| Formula | Space group | System | Method | Remark | Formation energy [eV] |
|---|---|---|---|---|---|
| FePd2Ni5 | Pbam | neutral Fe vacancy, 32-atom cell, from the pure elements | HSE06 | doubtful: it includes the strain energy of another functional's geometry | 1.1 |
| Cu$_{4}$NbPd | F$\bar{4}$3m | Va$_{Cu}$[0] center, 24-atom supercell, elemental reference states | PBEsol | - | 1.0 |
| In5Ga2PSb6 | Cm | neutral Ga vacancy (site 1 of 2), 42-atom cell, from the pure elements | PBEsol+D3 | doubtful: it includes the strain energy of another functional's geometry | 2.5 |
| FeGe$_{3}$Ir$_{4}$La$_{2}$ | P$\bar{4}$m2 | Ge$_{Ir}$[0] center (site 2 of 3), 30-atom supercell, elemental reference states | PBEsol | not the ground state | 1.4 |